First-principles data

## ZrS2 (P-3m1), -1% biaxial strain in the (0001) plane
TASK results
mh* (harmonic average over directions): 0.683 m_0

## Ga2AlPAs2 (P3m1), +1.5% biaxial strain in the (11-20) plane, other dimensions held
r2SCAN results
mh* (harmonic average over directions): 0.174 m_0
strain-induced change in total energy: 5.800 meV atom⁻¹
avg. in-plane stress (+ = tension): 2.730 GPa

## Br2 H8 N4 Zn1 (C2/m, No. 12)
LDA results
remark: doubtful
mh* (harmonic average over directions): 1.981 m_0

## ordered AlSe0.5S0.5 (P-6m2, No. 187)
PBE+D3(BJ) results
mh* (harmonic average over directions): 0.512 m_0
GH: 19.40 GPa
VRH Young's modulus: 48.54 GPa
C11: 101.2 GPa
C12: 26.94 GPa

## ordered Sn0.5Ge0.5O (Cmc2_1, No. 36)
rev-vdW-DF2 results
mh* (harmonic average over directions): 1.006 m_0

## InGaN2 (P3m1), +1.5% biaxial strain in the (11-20) plane
r2SCAN results
mh* (harmonic average over directions): 0.194 m_0
strain-induced change in total energy: 5.529 meV atom⁻¹
avg. in-plane stress (+ = tension): 4.511 GPa

## ordered Mg0.5Zn0.5O (P3m1, No. 156)
revPBE results
remark: doubtful
mh* (harmonic average over directions): 0.783 m_0

## SrMgCl4 (P4/mmm)
PBEsol results
mh* (harmonic average over directions): 0.969 m_0

## Ba1 O6 Pb1 Ti2 (Amm2, No. 38)
PBE results
remark: doubtful
mh* (harmonic average over directions): 1.496 m_0

## Cd4S3Se (P3m1)
PBE+D3(BJ) results
mh* (harmonic average over directions): 0.341 m_0

## Mg1 O3 Si1 (C2/m, No. 12)
PBEsol results
remark: doubtful
mh* (harmonic average over directions): 7.928 m_0

## tetragonal ZrOS (P4/nmm, No. 129), +0.75% biaxial strain in the (001) plane
r2SCAN results
mh* (harmonic average over directions): 0.488 m_0

## wurtzite AlN, +1% biaxial strain in the (10-10) plane, other dimensions held
PBE results
mh* (harmonic average over directions): 0.645 m_0
strain-induced change in total energy: 2.904 meV atom⁻¹
avg. in-plane stress (+ = tension): 4.458 GPa

## KLiNb2O6 (R3m), +1.6% biaxial strain in the (0001) plane
PBE results
remark: doubtful
mh* (harmonic average over directions): 2.423 m_0

## ordered W0.5Mo0.5Te2 (P-6m2, No. 187)
PBE+rVV10L results
remark: doubtful
mh* (harmonic average over directions): 0.546 m_0

## O2 Ti1 (P3_121, No. 152), -0.5% uniaxial strain along [0001]
LDA results
remark: doubtful
mh* (harmonic average over directions): 1.601 m_0
experiment: unstrained O2 Ti1 (anatase, I41/amd): hole mass 0.8 m_e

## ordered Zr0.5Ti0.5O2 (Cm, No. 8), +3% biaxial strain in the (001) plane, other dimensions held
PBEsol results
mh* (harmonic average over directions): 1.568 m_0
strain-induced change in total energy: 20.31 meV atom⁻¹
avg. in-plane stress (+ = tension): 8.601 GPa

## ordered HfTe0.5Se0.5S, isolated sheet, +1.5% biaxial strain in its plane
PBEsol results
mh* (harmonic average over directions): 0.204 m_0
strain-induced change in total energy: 4.094 meV atom⁻¹
average in-plane stress (tensile positive): 1.194 N/m

## ordered Na2S0.5Se0.5 (P4/mmm, No. 123), -1% biaxial strain in the (001) plane
AM05 results
remark: doubtful
mh* (harmonic average over directions): 0.866 m_0

## ordered Cd0.2Zn0.8S0.8Te0.1Se0.1 (Pm, No. 6), +0.75% uniaxial strain along [100]
PBEsol results
mh* (harmonic average over directions): 0.308 m_0
strain-induced change in total energy: 0.214 meV atom⁻¹
uniaxial normal stress (compression negative): 0.562 GPa

## As1 Sb1 Se2 Te1 (R3m, No. 160)
PBE+D3(BJ) results
remark: doubtful: the gap is so narrow that the bands may be inverted
mh* (harmonic average over directions): 0.116 m_0

## inverse spinel MgGa2O4 (Imma), -2.4% uniaxial strain along [010]
r2SCAN results
remark: doubtful
mh* (harmonic average over directions): 1.564 m_0

## zinc-blende InP, -1.2% biaxial strain in the (001) plane
LDA results
mh* (harmonic average over directions): 0.088 m_0
experiment: unstrained InP (F-43m): hole mass 0.64 m_e (density-of-states)

## alpha-quartz GeO2 (P3_221, No. 154), +0.75% uniaxial strain along [1-100]
PBEsol results
remark: doubtful
mh* (harmonic average over directions): 5.834 m_0

## ordered MoSe1.5Te0.5 (Imm2, No. 44), +3% biaxial strain in the (010) plane
r2SCAN+rVV10 results
mh* (harmonic average over directions): 0.851 m_0

## ordered W0.25Mo0.75Se0.25Te1.75 (P3m1, No. 156), +1.5% biaxial strain in the (0001) plane
r2SCAN+rVV10 results
mh* (harmonic average over directions): 1.079 m_0
strain-induced change in total energy: 5.614 meV atom⁻¹
avg. in-plane stress (+ = tension): 2.349 GPa

## ordered Ge2.5Si0.5N4 (I-4, No. 82)
PBE results
remark: doubtful
mh* (harmonic average over directions): 1.458 m_0

## Hf3S4Se2 (P-3m1)
optB88-vdW results
remark: doubtful: the gap is so narrow that the bands may be inverted
mh* (harmonic average over directions): 0.272 m_0

## ScInN2 (C2/m)
PBEsol results
mh* (harmonic average over directions): 0.524 m_0
relative energy E_rel (reference: Cm ordering): -6.931 meV atom⁻¹

## S1 Se1 Sn1 (P3m1, No. 156), +1.6% biaxial strain in the (0001) plane, other dimensions held
PBEsol+D3 results
mh* (harmonic average over directions): 0.993 m_0

## ordered SnS0.5Se0.25Te0.25 (Pm, No. 6), -0.5% biaxial strain in the (001) plane
rev-vdW-DF2 results
mh* (harmonic average over directions): 0.227 m_0
strain-induced change in total energy: 0.379 meV atom⁻¹
avg. in-plane stress (+ = tension): -0.401 GPa

## O5 Sn1 W1 (Pmn2_1, No. 31), -2% biaxial strain in the (001) plane
vdW-DF2 results
mh* (harmonic average over directions): 2.257 m_0